DFT results

| Compound | Space group | Case | Method | Remark | Result |
|---|---|---|---|---|---|
| HfO2 (polar orthorhombic, No. 29) doped with Al and P on 3.12% and 3.12% of the cation sites respectively | - | stress-free, one quasi-random Hf30AlPO64 cell | r²SCAN+rVV10 | a more distorted form of the stress-free polar phase is lower | Al effective coordination number 5.0; mean bond length at Al sites 1.937 angstrom; Hf effective coordination number 6.5; mean bond length at Hf sites 2.121 angstrom; P effective coordination number 4.0; mean bond length at P sites 1.570 angstrom |
| wurtzite AlN | P63mc | C on N's site next to Zn on Al's site, in its lowest form at each charge | DD-r²SCAN | the pair may not be bound; not checked against measurements | ΔV_rel (q = -2, E_F = E_V) 8.8 Å^3; ΔV_rel (q = -2, E_F = E_C) -5.3 Å^3; rate of change of the formation energy with equibiaxial tensile strain in (001), charge -2, Fermi level at the top of the valence band -433 meV/%; dE_f/dε (uniaxial stress ∥ [100], tensile ε > 0, q = -2, E_F = E_VBM) -154 meV/% |
| surface dissociation step RuCl₂(CO)* + * → RuCl(CO)* + Cl* on Al/Ru-terminated RuAl(110) | - | - | rev-vdW-DF2 | this method puts whole depositions too far uphill | ΔE of reaction with adsorbates at infinite separation -0.16 eV |
| a shorted capacitor of wurtzite Al0.67Sc0.33N (0001) on Pt(111) and under Au(111) | - | 8 cation planes thick, ordered alloy with zigzag chains of the rarer cation, fcc Pt and fcc Au strained to fit the film, abrupt single-domain model, at the top electrode | PBEsol with a finer k-mesh on r²SCAN+rVV10 geometries | the same calculation in r2SCAN+rVV10 missed its lab check; includes any change in the interface's bonding | change in electron barrier height on polarisation reversal (pointing away from the electrode minus towards it) 0.77 eV |